Simulation summary

1. HCOO(ads) → CO2(ads) + H(ads) on the Ir(111) surface: rev-vdW-DF2 TS C···H distance (bond cleavage) 1.39 Å, abs(ν_imag) at the TS, rigid slab 422 cm⁻¹, Q_ads^TS (Bader, net) -0.58 e, ZPVE correction to the forward barrier height -0.18 eV
2. gaseous ZrH3, name: zirconium trihydride: ωB97M-V//ωB97X-D3(BJ) proportion of Zr 4d character in the vertically ionised molecular orbital 70 %, proportion of Zr 5s character in the vertically ionised molecular orbital 24 %, share of the vertical-ionization hole orbital not accounted for by the isolated atoms' occupied shells 5 %, r.m.s. radius of the orbital that loses an electron on vertical ionisation 1.5 Å
3. substitutional N on the O site in amorphous In-Ga-O (In:Ga = 1:5), at an O site originally bonded to Ga at 1.84 Å, Ga at 1.90 Å, Ga at 1.98 Å: HSE06 (relaxed in HSE06) (remark: a learned potential made the glass; not checked against measurements, and a related check on crystals missed; one site in one model) (+/0) thermodynamic transition level below the conduction band edge 0.88 eV, (+/0) thermodynamic transition level above the valence band edge 2.35 eV
4. gas-phase dissociative ionization e⁻ + SiMe(NH2) → Si(NH2)⁺ + CH3 + 2 e⁻: CCSD(T)//ωB97X-D3(BJ) (remark: not checked against measurements) thermodynamic threshold energy at 0 K 9.92 eV
5. zinc-blende GaSb in F-43m, W on Ga's site: r2SCAN+rVV10 (remark: this charge state isn't settled) shortest W–Sb separation, defect charge 0 2.66 Å, distance of the W atom from the lattice site, charge 0 0.05 Å, shortest W–Sb separation, defect charge -1 2.59 Å, distance of the W atom from the lattice site, charge -1 0.01 Å
6. atomic H adsorbed on Ru(10-15) precovered with 1.8 PhEt per nm², 1.69 nm² cell, PhEt: ethylbenzene: r2SCAN+rVV10//rev-vdW-DF2 (remark: the same calculation in rev-vdW-DF2 missed its lab check on clean surfaces; the clean surface's cell may differ in width) ΔE_ads relative to the clean surface (positive = weaker adsorption) 0.00 eV
7. C (carbon) in Fd-3m, knocked-on carbon atom, bonded to 4 C, 184-atom cell at 0 K, kicked along [-0.04 -0.73 1], 35° from pointing at a bonded neighbour, on a line that passes 0.4 Å from the C atom 2.5 Å ahead, one trajectory after a recoil of 27.1 eV: r2SCAN molecular dynamics primary knock-on atom (PKA) kinetic energy E_k at a simulation time of 2.16 fs 22.36 eV, primary knock-on atom (PKA) kinetic energy E_k at a simulation time of 3.25 fs 17.32 eV, primary knock-on atom (PKA) kinetic energy E_k at a simulation time of 5.04 fs 11.53 eV, primary knock-on atom (PKA) kinetic energy E_k at a simulation time of 7.22 fs 8.52 eV, primary knock-on atom (PKA) kinetic energy E_k at a simulation time of 10.78 fs 3.36 eV, primary knock-on atom (PKA) kinetic energy E_k at a simulation time of 15.83 fs 0.77 eV
8. gaseous CH2NH2⁺, singlet, cation of: aminomethyl radical: ωB97X-D3(BJ) energy of zero-point vibrations 1.485 eV, lowest harmonic wavenumber ν̃_min 949 cm⁻¹, highest harmonic frequency ω_max 3598 cm⁻¹